Calculated properties

Task: estimate the PET-MAD-S 1.6+D3(BJ) (machine-learned potential) result for InGaAlN3 (P3m1) (remark: without LO-TO splitting).
Answer: top optical phonon 774 cm-1

Task: estimate the EAM (force field) result for AgCu2Al (P3m1) (remark: without LO-TO splitting).
Answer: top optical phonon 254 cm-1

Q: What does MACE-MPA-0 (machine-learned potential) give for TiSnS (P3m1) (remark: without LO-TO splitting)?
A: The top optical phonon is 302 cm-1.

Q: What does rev-vdW-DF2 give for K3BaSe2Cl (P4/mmm) (remark: without LO-TO splitting)?
A: The top optical phonon is 161 cm-1.